First-principles data

Ba4PtSn in #15, 119Sn Mössbauer spectrum by r2SCAN => isomeric shift of Sn referred to CaSnO3 or SnO2 1.98 mm/s, ΔE_Q(Sn) -0.74 mm/s, main component V_zz of the EFG tensor at Sn 8.68 ×10²¹ V/m², tin electric field gradient (EFG) asymmetry parameter 0.40
Sc4CoSn in #15, 119Sn Mössbauer spectrum by r2SCAN => isomeric shift of Sn referred to CaSnO3 or SnO2 1.76 mm/s, ΔE_Q(Sn) -1.11 mm/s, main component V_zz of the EFG tensor at Sn 13.3 ×10²¹ V/m², tin electric field gradient (EFG) asymmetry parameter 0.23